When VCoGa8 [Pm-3m] is calculated with r2SCAN, from the Fermi surface, the mean plasma frequency is 4.06 eV.
We ran r2SCAN+rVV10, from the Fermi surface on La2PoI2 [R-3m, rhombohedral] and found that its mean plasma frequency is 2.80 eV.
When Ni3VS4 (nickel vanadium sulfide) [C2/m, monoclinic] is calculated with r2SCAN, from the Fermi surface, the mean plasma frequency is 0.95 eV.
When YRhPtSi (yttrium rhodium platinum silicide) [Cmcm, orthorhombic] is calculated with r2SCAN, from the Fermi surface, the mean plasma frequency is 3.76 eV.
In the lab, Ni2Si (Pnma) shows a plasma energy of 2.4 eV (optical). When Ni2Si [Pnma] is calculated with r2SCAN, from the Fermi surface, the mean plasma frequency is 4.38 eV.